First-principles data

Crystal; Space group; Case; Method; Remark; Result
Sn3Si4C2Ge5; R3m; -; DFT-LDA; -; calculated band gap Eg 0.0 eV
Ti2NbMoSe8; Cm; +1.5% biaxial strain in the (100) plane, other dimensions held; rVV10; -; "density of states within about 0.4 eV of the Fermi energy 0.617 states/eV per atom; near-EF spin polarization 10.83 %; largest local magnetic moment (spin contribution) 0.444 Bohr magnetons; strain energy per atom 4.954 meV per atom; mean in-plane stress σ∥ (positive = tensile) 2.313 GPa"
ScZn3AlO6; R3m; under an applied pressure of 3 GPa; GW (G₀W₀@r²SCAN); -; calculated band gap Eg 4.2 eV
ZrMoWO8; Cm; -; DFT-LDA; -; conduction-band effective mass 0.83 m0
Pt2Sn3; P21/m; (010) in-plane biaxial strain of +1.5%; r²SCAN; doubtful; strain energy per atom 2.726 meV per atom
BaSrMgGa2P4; Cm; -; r²SCAN; -; volume 23 Å³/atom
PdFe5B2; Immm; FM ordering; HSE; -; "density of states within about 0.4 eV of the Fermi energy 0.339 states/eV per atom; near-EF spin polarization -30.01 %; largest local magnetic moment (spin contribution) 3.040 Bohr magnetons"
Ga2AlAs3; I-4m2; (001) in-plane biaxial strain of -2.4%; HSE06@PBE; -; calculated Eg^dir 1.792 eV
LaAlP2O6; R-3m; -; GGA-PBEsol; -; formation energy per atom -2.6 eV/atom
In3GaP2Sb2; Amm2; -; MACE-MPA-0 (machine-learned potential); -; lowest zone-centre optic mode frequency (negative when imaginary) 40.61 1/cm
Ca2BiI; R-3m; -; DFT-LDA; -; "c13 20.82 GPa; c33 42.57 GPa; c44 20.16 GPa; Poisson's ratio (Voigt–Reuss–Hill average) 0.258; aggregate compressional wave velocity VP 3.221 km/s; transverse acoustic velocity vT in polycrystalline form 1.840 km/s"
GaAl3P2As2; Cmm2; -; DFT-LDA; -; calculated Eg^dir 1.146 eV
TiSi; Cmmm; +1% uniaxial strain along [001]; r²SCAN; -; lowest zone-centre optic mode frequency (negative when imaginary) 145.3 1/cm
ScGa3Al3N7; Cm; -4.5% [010] uniaxial strain; GGA-PBEsol; -; "hole conductivity effective mass (directional harmonic mean) 0.907 m0; strain energy per atom 21.46 meV per atom; longitudinal stress in uniaxial tension (+) or compression (−) -13.69 GPa"
Mo2Sn3S6Se4; P3m1; -; r²SCAN+rVV10; doubtful: the average over energy may be far from the value at the Fermi level itself, and can even change the other way; density of states within about 0.4 eV of the Fermi energy 0.287 states/eV per atom
MnCoPtAl; F-43m; +1% biaxial strain in the (110) plane; TPSS; -; "density of states within about 0.2 eV of the Fermi energy 0.214 states/eV per atom; average vF 7.584 10⁵ m/s; near-EF spin polarization 89.81 %; largest local magnetic moment (spin contribution) 3.471 Bohr magnetons"
BaCuSeF; P4/nmm; -; TASK; doubtful; hole conductivity effective mass (directional harmonic mean) 1.033 m0
Li5IrO4; C2/m; -; GGA-PBEsol; doubtful: two programs disagree under PBEsol; largest local magnetic moment (spin contribution) 1.264 Bohr magnetons
Zn2Ge3O8; C2/m; -; MACE-MPA-0 (machine-learned potential); -; incompressibility 137 GPa
LaAlWO6; P312; -; r²SCAN; -; volume 13 Å³/atom
Ti2Co3Zn; R-3m; -; SevenNet-l3i5 (machine-learned potential); without LO-TO splitting; highest optical phonon frequency at Γ 377 1/cm
Pb4CdTe5; Immm; -; PET-OMat-S (machine-learned potential); -; formation energy per atom -0.4 eV/atom
1T-TaTe2; P-3m1; -; rVV10; -; "density of states within about 0.2 eV of the Fermi energy 0.647 states/eV per atom; average vF 4.757 10⁵ m/s"
Ru4PdGa5; P4/mmm; -; GGA-PBEsol; -; volume 14 Å³/atom